Simulation summary

1. interface diffusion of Ta along the Rh(111)‖3C-SiC(111) coincidence interface (Si-terminated 3C-SiC), 4:3 lattice match, 30° rotation, strains of 0.7% and 0.7% in SiC: RPBE (remark: the same calculation in r2SCAN missed its lab check; an idealized interface) Ta_Rh–V_Rh pair migration barrier along [-101] 1.90 eV, Ta_Rh–V_Rh pair migration barrier along [1-21] 1.90 eV
2. hydroxylated monoclinic HfO2(-111) with 2.3 terminal and 2.3 bridging OH/nm², reaction O-H* + Cu(hfac)(vtms) → O-Cu(vtms)* + Hhfac (first ligand exchange; vtms = vinyltrimethylsilane), 1.31 nm² simulation cell: rev-vdW-DF2//r²SCAN+rVV10 (remark: not checked against measurements) reaction energy from separated reactants to separated products 0.71 eV, ΔE_rxn from the separated reactants to the separated products, at the most favourable site found -0.02 eV, ΔE_rxn from the separated reactants to the adsorbed products, prior to desorption 0.23 eV, product desorption energy 0.48 eV
3. a-GaZnO (Ga:Zn = 1:5), O atom (bonded to 4 Zn; 3.57 Å from the defect) at an O vacancy (charge +2; the missing O was bonded to 2 Ga and 1 Zn; nearest metals Ga at 1.9 Å, Zn at 2.2 Å, Zn at 3.3 Å, Zn at 3.5 Å and Zn at 3.5 Å): r2SCAN meta-GGA (remark: not checked against measurements; a learned potential made the glass; includes a lasting rearrangement of the glass; without the cell's charged background, about 0.2 eV higher per unit of positive charge; with the core hole its sign may differ) initial-state O 1s core-level shift (CLS) from the mean O binding energy in the defect-free film -0.31 eV, initial-state O 1s core-level shift (CLS) from the same atom's binding energy in the pristine structure -0.10 eV
4. amorphous InGaZnO4 (cooled at 270 K/ps), Ga atom (bonded to 5 O; 3.44 Å from the defect) at an O vacancy with one H 2.3 Å away (charge -1; as H on metal; the missing O was bonded to 2 In and 2 Zn; the metals nearest to the vacant site are Zn at 1.6 Å, In at 1.8 Å, Zn at 1.9 Å, In at 2.3 Å and Ga at 3.4 Å): LAK on r²SCAN geometries (remark: such values missed their lab check; a learned potential made the glass; it may ionize in a larger cell; metals trap two of the electrons, and in HSE06 such forms are almost never as stable as charge +1) ⁷¹Ga NMR quadrupolar coupling parameter C_Q 23.5 MHz
5. HfZrO4 in Pc, La on Zr's site next to N on O's site, polar orthorhombic phase, Hf and Zr in alternate (001) planes, charge +1, spin 1/2, on the O site with 2 Hf and 2 Zr at a mean 2.19 Å, about C1 symmetry, nucleus: O with 2 Zr at 2.01 to 2.24 Å and 1 Hf at 2.10 Å, 2.63 Å from the atom with the most spin: HSE06 hybrid DFT isotropic ¹⁷O HFCC -5.86 MHz, ¹⁷O anisotropic HFCC A_aniso (A∥ = A_iso + 2A_aniso) -4.27 MHz, eQV_zz/h at the ¹⁷O nucleus 1.75 MHz, electric field gradient asymmetry parameter 0.45, local spin population from Voronoi analysis 0.025 electrons, s contribution to the site's PAW-sphere spin magnetisation 0.001 electrons
6. non-crystalline In–Ga–Zn oxide with [In]:[Ga]:[Zn] = 2:1:3, Zn atom (bonded to 5 O at 1.95 to 2.16 Å), pristine, quenched model 4: LAK on r²SCAN geometries (remark: such values missed their lab check; a learned potential made the glass) ⁶⁷Zn quadrupolar coupling constant C_Q 10.2 MHz
7. the reaction CHCHCCHCH* → CHCHCCHC* + H* on Rh(100): r²SCAN+rVV10//rev-vdW-DF2 (remark: not checked against measurements) reaction energy for separately adsorbed reactants and products 0.30 eV
8. Ta in Im-3m, vacancy-assisted diffusion of substitutional zinc on tantalum sites, path: the lowest for long-range travel: DFT (PBEsol) (remark: a rival form or path lies close; this method missed its lab check) lowest principal value of the elastic dipole difference, saddle point minus orientation-averaged ground state (positive = expansive) -3.3 eV, intermediate principal value of the saddle-point elastic dipole tensor relative to the orientation-averaged ground state (positive = expansive) 2.3 eV, maximum eigenvalue of the elastic dipole difference P_saddle − ⟨P_gs⟩, with ⟨ ⟩ the average over orientations (positive = expansive) 2.6 eV
9. amorphous In-Ga-Zn oxide (In:Ga:Zn = 3:2:1), In atom (bonded to 5 O; to 6 O without the defect; 2.28 Å from the defect) at an O vacancy (charge +2; the missing O was bonded to 3 In; nearest metals In at 2.0 Å, In at 2.3 Å, In at 2.4 Å, Ga at 3.1 Å and Ga at 3.4 Å): r2SCAN meta-GGA (remark: such values missed their lab check, which had only other elements; a learned potential made the glass) QCC C_Q for In-115 -191 MHz, quadrupolar asymmetry parameter η_Q 0.82
10. amorphous In-Ga oxide (In:Ga = 1:1), Ga atom (with a share of the trapped electrons; neighbours O at 1.84, 1.94 and 2.02 Å; nearest metal In at 2.79 Å; 4.09 Å from the defect) at an O vacancy holding one H (charge -1; as H on metal; the missing O was bonded to 1 In and 2 Ga; nearest metals Ga at 1.7 Å, In at 2.0 Å, Ga at 3.0 Å, Ga at 3.5 Å and Ga at 3.5 Å): HSE06 on r²SCAN geometries (remark: such values missed their lab check; a learned potential made the glass; it may ionize in a larger cell; metals trap two of the electrons, and in HSE06 such forms are almost never as stable as charge +1; includes a lasting rearrangement of the glass) ⁷¹Ga NMR quadrupolar coupling parameter C_Q -23.5 MHz, quadrupolar asymmetry parameter η_Q 0.84
11. surface-hydroxylated α-Al2O3(0001) with bridge-bonded OH at an areal density of 15.3 nm⁻², band of the O-H stretch of hydrogen-bonded OH bonded to two Al (the lower in wavenumber of 2 such; one mode per cell) at the reacting site after the step O-H* + (O)2MoF4* → (O)3MoF3* + HF (earlier: MoF6 binds at O-H and loses F as HF, then the grafted group loses F as HF to another O-H), slab model with a cell area of 1.4 nm²: DFT (PBEsol) (remark: the product may have lower forms) ⟨d⟩ of the stretching bonds 0.990 Å
12. CH3CH(CH3)OH* → CH3CH(CH2)OH* + H* step on an Ru(0001) slab with 1.9 chd per nm² already adsorbed, 1.59 nm² cell, chd: 1,3-cyclohexadiene: harmonic transition-state theory on optB88-vdW//rev-vdW-DF2 (remark: the same calculation in rev-vdW-DF2 missed its lab check on clean surfaces' barriers; any barrier to entering the layer is left out; may be too fast, as any rise to the separated fragments isn't counted) log₁₀ of the reaction probability per gas-surface collision at 300 °C, without blocking by the layer -3.2
13. aqueous cleavage of the Si-O bond of Si(OH)3-OAl(OH)3⁻ (a cluster model of a silicate of Al) by F⁻, 3 extra explicit H2O, [etchant] = 1 M, associative alternative to the lowest pathway found: r²SCAN-D4/SMD//B3LYP-D4 (remark: this method missed its lab check; continuum solvation is poor at so high a charge; the metal has fewer neighbors than in many solids, so may react far more easily than its film; the metal may hold too few waters; forms with a further bridge, which can be much lower, were left out) activation free energy at 25 °C (largest rise from the reactants or any earlier minimum) 86.1 kJ mol⁻¹
14. a-InZnO (In:Zn = 1:1), In atom (bonded to 5 O; 3.43 Å from the defect) at interstitial H (charge +1; as a hydroxyl; nearest metals Zn at 2.5 Å, Zn at 2.5 Å, In at 2.7 Å, In at 3.0 Å and In at 3.0 Å): r2SCAN meta-GGA (remark: such values missed their lab check, which had only other elements; a learned potential made the glass) QCC C_Q for In-115 -127 MHz, quadrupolar asymmetry parameter η_Q 0.19
15. aqueous conversion of [NbO(C3H2O4)(C3H3O4)(H2O)2] (distorted pentagonal bipyramidal, singlet, ligand bound by 4 carboxyl O, protonated at carboxyl O) to [NbO(C3H3O4)(C3H4O4)(OH)2] (octahedral, singlet, ligand bound by 3 carboxyl O, protonated at carboxyl O ×3), balanced by liquid water; ligand, in any protonation state: malonate: LC-ωPBE-D3(BJ)/SMD//B3LYP-D4 with no outer waters (remark: not checked against measurements) standard Gibbs energy change (ΔG°, 25 °C) 2.6 kJ mol⁻¹
16. zircon-type ZrSiO4, interstitial tantalum (Ta_i), Δμ_i = 0 for all elements, relative to the elemental phases: r²SCAN with HSE06 band edges (remark: a lower state may be missing; an unsure finite-size correction; not checked against measurements) formation energy for E_F in the middle of the band gap 4.22 eV, stable charge state q at midgap E_F 3 e